Computed values

Cd6Te5Se (Cm) (+0.75% biaxial strain in the (010) plane) was studied in HSE06, where its calculated Eg (direct) equals 1.290 eV, its strain energy per atom equals 0.776 meV/atom and its average of the two in-plane principal stresses (tension taken as positive) equals 0.486 GPa.

NaTaN2 (sodium tantalum nitride) (R-3m) was studied in PBEsol, where its calculated Eg (direct) equals 1.853 eV.

Within HSE06+D3(BJ), Cl6PtS2 (P-1) (under 4 GPa) is found to have a calculated Eg (direct) of 3.023 eV.

Be2MgS2Se (Cc) (uniaxial strain ∥ [001]: -1.2%) was studied in PBE0-1/3+SOC, where its calculated Eg (direct) equals 5.158 eV, its strain energy per atom equals 0.851 meV/atom and its uniaxial stress σ (positive in tension) equals -1.280 GPa.

Mg3SnTe4 (magnesium tin telluride) (I-42m) was studied in mBEEF, where its calculated Eg (direct) equals 1.879 eV.

Within PBEsol, AlB3Ga3N7 (R3m) (under 12 GPa) is found to have a calculated Eg (direct) of 3.506 eV.

calcium titanate-type Al2MgO4 (uniaxial strain ∥ [001]: +1%) was studied in evGW0@r2SCAN, where its calculated Eg (direct) equals 8.547 eV.

Within HSE06, SnSi7 (tin silicide) (P-4m2) ((001)-plane biaxial strain: +0.5%) is found to have a calculated Eg (direct) of 0.917 eV.

Al3As3GaP (Amm2) ((001)-plane biaxial strain: -3%) was studied in r²SCAN, where its calculated Eg (direct) equals 1.633 eV.

Within PBEsol0, NaAgLiSb (sodium silver lithium antimonide) (P6_3mc) ((0001)-plane biaxial strain: +0.5%) is found to have a calculated Eg (direct) of 1.047 eV, a strain energy per atom of 0.192 meV/atom and an average of the two in-plane principal stresses (tension taken as positive) of 0.448 GPa.

Within DD-RSH-CAM, Sr2PbO4-type Cd2O4Sn (ε = +2.25% along [001], all other strain components zero) is found to have a calculated Eg (direct) of 3.006 eV.

Within PBE0+SOC, Al4GeHfO10 (Amm2) is found to have a calculated Eg (direct) of 6.612 eV.

Cd3MgSeTe3 (Pmm2) was studied in GW (G0W0@r2SCAN), where its calculated Eg (direct) equals 1.909 eV.

Within BLYP, bismite (Bi2O3) ((001)-plane biaxial strain: +1.6%) is found to have a calculated Eg (direct) of 2.705 eV. When unstrained Bi2O3 (β, tetragonal, P-421c) is measured, the band gap is 2.58 eV.

Within HSE06+D3(BJ), BiGeSeTe2 (C2) is found to have a calculated Eg (direct) of 0.466 eV.

AsCd4P2Rb (R-3m) was studied in r2SCANh, where its calculated Eg (direct) equals 0.717 eV.